First-principles data

[HSE06@PBE] Be3Na2S4 (space group P-6m2, hexagonal): computed energy band gap = 3.46 eV
[DFT-PBEsol] AlPtMo3Nb3 (space group R3, rhombohedral): computed energy band gap = 0.00 eV
[HSE06@PBE] tetragonal HfO2, +1% isotropic strain within the (001) plane: computed energy band gap = 6.38 eV [expt.: unstrained HfO2 (amorphous): band gap = 5.7 eV (electron energy loss spectroscopy)]
[DFT-PBEsol] Al3PAs2 (space group P3m1), +1.5% biaxial strain in the (11-20) plane: computed energy band gap = 1.18 eV